Computed values

We ran r²SCAN+rVV10 on amorphous tin indium tungsten oxide (Sn0.65In0.2W0.15O2.05) (remark: a learned potential made the glass) and found that its Cahill-Pohl minimum thermal conductivity at 300 K is 0.85 W/(m K), its Cahill-Pohl minimum thermal conductivity at high temperature is 0.93 W/(m K), its longitudinal speed of sound is 4.62 km/s and its transverse speed of sound is 2.36 km/s. When amorphous yttrium zirconium hafnium oxide (Y0.43Zr0.43Hf0.14O1.785) is calculated with r²SCAN+rVV10 (remark: a learned potential made the glass), the Cahill-Pohl minimum thermal conductivity at 300 K is 1.0 W/(m K), the Cahill-Pohl minimum thermal conductivity at high temperature is 1.2 W/(m K), the longitudinal speed of sound is 5.65 km/s and the transverse speed of sound is 2.91 km/s. We ran r²SCAN+rVV10 on amorphous silicon yttrium aluminum oxide (Si0.57Y0.27Al0.16O1.785) (remark: a learned potential made the glass) and found that its Cahill-Pohl minimum thermal conductivity at 300 K is 1.1 W/(m K), its Cahill-Pohl minimum thermal conductivity at high temperature is 1.2 W/(m K), its longitudinal speed of sound is 5.76 km/s and its transverse speed of sound is 3.24 km/s. We ran r²SCAN+rVV10 on a-Si-P-O (cation ratio Si:P = 83:17) (remark: a learned potential made the glass) and found that its Cahill-Pohl minimum thermal conductivity at 300 K is 1.0 W/(m K), its Cahill-Pohl minimum thermal conductivity at high temperature is 1.1 W/(m K), its longitudinal speed of sound is 5.47 km/s and its transverse speed of sound is 3.27 km/s. We ran r²SCAN+rVV10 on amorphous tantalum lanthanum hafnium oxide (Ta0.37La0.36Hf0.27O2.005) (remark: a learned potential made the glass) and found that its Cahill-Pohl minimum thermal conductivity at 300 K is 0.77 W/(m K), its Cahill-Pohl minimum thermal conductivity at high temperature is 0.83 W/(m K), its longitudinal speed of sound is 4.27 km/s and its transverse speed of sound is 2.22 km/s. We ran r²SCAN+rVV10 on amorphous tin zinc tungsten gallium oxide (Sn0.51Zn0.22W0.2Ga0.07O1.945) (remark: a learned potential made the glass) and found that its Cahill-Pohl minimum thermal conductivity at 300 K is 0.87 W/(m K), its Cahill-Pohl minimum thermal conductivity at high temperature is 0.96 W/(m K), its longitudinal speed of sound is 4.64 km/s and its transverse speed of sound is 2.44 km/s. We ran r²SCAN+rVV10 on amorphous zinc tin germanium tungsten oxide (Zn0.46Sn0.23Ge0.17W0.14O1.68) (remark: a learned potential made the glass) and found that its Cahill-Pohl minimum thermal conductivity at 300 K is 0.85 W/(m K), its Cahill-Pohl minimum thermal conductivity at high temperature is 0.94 W/(m K), its longitudinal speed of sound is 4.62 km/s and its transverse speed of sound is 2.32 km/s. We ran r²SCAN+rVV10 on a-Si0.831C0.169:H (29 at.% H, ρ = 2.250 g/cm³) (remark: a learned potential made the glass; the alloy has partly unmixed) and found that its Cahill-Pohl minimum thermal conductivity at 300 K is 1.2 W/(m K), its Cahill-Pohl minimum thermal conductivity at high temperature is 1.5 W/(m K), its longitudinal speed of sound is 7.46 km/s and its transverse speed of sound is 4.11 km/s. We ran r²SCAN+rVV10 on a-Te-Ge (36 at.% Ge, balance Te) (remark: a learned potential made the glass; its conductivities tend to be high) and found that its Cahill-Pohl minimum thermal conductivity at 300 K is 0.26 W/(m K), its Cahill-Pohl minimum thermal conductivity at high temperature is 0.27 W/(m K), its longitudinal speed of sound is 2.36 km/s and its transverse speed of sound is 1.30 km/s. We ran r²SCAN+rVV10 on amorphous Ta51Ba25Si17Zr7 oxide (remark: a learned potential made the glass) and found that its Cahill-Pohl minimum thermal conductivity at 300 K is 0.70 W/(m K), its Cahill-Pohl minimum thermal conductivity at high temperature is 0.75 W/(m K), its longitudinal speed of sound is 4.01 km/s and its transverse speed of sound is 2.08 km/s. When a-Si-C-H-O (26 at.% C, 24 at.% H and 6 at.% O, balance Si, ρ = 2.116 g/cm³) is calculated with r²SCAN+rVV10 (remark: a learned potential made the glass), the Cahill-Pohl minimum thermal conductivity at 300 K is 1.3 W/(m K), the Cahill-Pohl minimum thermal conductivity at high temperature is 1.6 W/(m K), the longitudinal speed of sound is 7.11 km/s and the transverse speed of sound is 4.37 km/s. When a-Ti-Bi-O (cation ratio Ti:Bi = 82:18) is calculated with r²SCAN+rVV10 (remark: a learned potential made the glass), the Cahill-Pohl minimum thermal conductivity at 300 K is 1.1 W/(m K), the Cahill-Pohl minimum thermal conductivity at high temperature is 1.2 W/(m K), the longitudinal speed of sound is 5.65 km/s and the transverse speed of sound is 2.98 km/s. We ran r²SCAN+rVV10 on amorphous boron-carbon-nitrogen-hydrogen (20 at.% B, 27 at.% C, 18 at.% N and 35 at.% H, mass density 2.820 g cm⁻³) (remark: a learned potential made the glass; the glass is under strong stress) and found that its Cahill-Pohl minimum thermal conductivity at 300 K is 2.1 W/(m K), its Cahill-Pohl minimum thermal conductivity at high temperature is 5.8 W/(m K), its longitudinal speed of sound is 14.2 km/s and its transverse speed of sound is 7.90 km/s. We ran r²SCAN+rVV10 on a-(Al0.79B0.21)2O3 (remark: a learned potential made the glass) and found that its Cahill-Pohl minimum thermal conductivity at 300 K is 1.4 W/(m K), its Cahill-Pohl minimum thermal conductivity at high temperature is 1.9 W/(m K), its longitudinal speed of sound is 7.88 km/s and its transverse speed of sound is 4.38 km/s. When amorphous Al31Ta26Hf23La20 oxide is calculated with r²SCAN+rVV10 (remark: a learned potential made the glass), the Cahill-Pohl minimum thermal conductivity at 300 K is 0.86 W/(m K), the Cahill-Pohl minimum thermal conductivity at high temperature is 0.94 W/(m K), the longitudinal speed of sound is 4.70 km/s and the transverse speed of sound is 2.38 km/s. We ran r²SCAN+rVV10 on amorphous hafnium scandium oxide (Hf0.57Sc0.43O1.785) (remark: a learned potential made the glass) and found that its Cahill-Pohl minimum thermal conductivity at 300 K is 1.0 W/(m K), its Cahill-Pohl minimum thermal conductivity at high temperature is 1.2 W/(m K), its longitudinal speed of sound is 5.45 km/s and its transverse speed of sound is 2.81 km/s.